Simulation summary

The (11-20) surface of Si4CGe3 (P3m1) (7.4 Å film) was studied in GGA-PBEsol, where its conduction band minimum below the vacuum level equals 4.44 eV.
An atomically thin sheet of hafnium tin selenide HfSn2Se6 was studied in GAM, where its conduction band minimum below the vacuum level equals 5.64 eV.
Within GGA-PBEsol, a (110)-oriented Bi3Te2Se2 surface (C2/m) (8.3 Å thin film) is found to have a conduction band minimum below the vacuum level of 4.03 eV.
A thin film exposing the (101) face of Sr2Sb2Te (thickness ≈ 12 Å, indices referred to the ordered cell, Bi substituted for the outermost Sb) was studied in vdW-DF3-opt1, where its conduction band minimum below the vacuum level equals 2.69 eV.
Within r²SCAN, a (110)-oriented surface of potassium copper hydride KCuH2 (C2/m) (4.2 Å thin film) is found to have a conduction band minimum below the vacuum level of 1.66 eV.
A (110)-oriented surface of potassium nickel oxide K2NiO2 (I4/mmm) (8.3 Å thin film) was studied in HISS, where its conduction band minimum below the vacuum level equals 0.95 eV.
Within GGA-PBEsol, a (10-10)-oriented surface of gallium aluminum arsenide Ga2AlAs3 (P31m) (18.0 Å thin film) is found to have a conduction band minimum below the vacuum level of 3.98 eV.
Within r²SCAN, a thin film exposing the (110) face of ordered Rb0.2K0.8F (~11 Å thick ({321} of the parent cubic lattice)) is found to have a conduction band minimum below the vacuum level of 0.58 eV.
Within GGA-PBEsol, neutral antisite platinum on the hafnium sublattice (next to 1 S and 5 Se) in a sheet of Hf2Pt3S7Se3 (supercell size: 30 atoms) (remark: doubtful) is found to have a conduction band minimum below the vacuum level of 4.74 eV.
An atomically thin sheet of AsP (R-3m) (layer count 2) was studied in vdW-DF3-opt2, where its conduction band minimum below the vacuum level equals 4.71 eV.
Within r2SCAN+D3(BJ), an atomically thin sheet of CuAsO2 (P-1) (layer count 3) is found to have a conduction band minimum below the vacuum level of 2.98 eV.
Within GGA-PBEsol, a (110)-oriented surface of calcium niobium oxide CaNbO4 (P-1) (7.5 Å thin film) is found to have a conduction band minimum below the vacuum level of 3.00 eV.
A (010)-oriented surface of strontium lead tin oxide Sr2PbSnO6 (P21/c) (5.9 Å thin film) was studied in HSE, where its conduction band minimum below the vacuum level equals 3.46 eV.
Within r²SCAN, a (11-20)-oriented surface of cesium potassium mercury antimonide Cs2K2HgSb2 (R-3m) (12.2 Å thin film) is found to have a conduction band minimum below the vacuum level of 1.84 eV.
A (110)-oriented surface of Zr-Au-Ga compound ZrAuGa (F-43m) (4.4 Å thin film) was studied in HISS+SOC, where its conduction band minimum below the vacuum level equals 3.84 eV.
An atomically thin sheet of Ge3As2P (C2/m) (1-layer-thick film) was studied in r2SCAN+D3(BJ), where its conduction band minimum below the vacuum level equals 3.76 eV.